HSE06 ΔSCF on r2SCAN geometries predicts that the C<sub>Si</sub>–H<sub>i</sub> center in α-quartz silicon(IV) oxide (charge -1, atom: O with 1 Si at 1.55 Å, 1.7 Å from the defect) (remark: such values missed their lab check) has a ΔE<sub>B</sub>(O 1s) relative to the perfect crystal of -4.63 eV.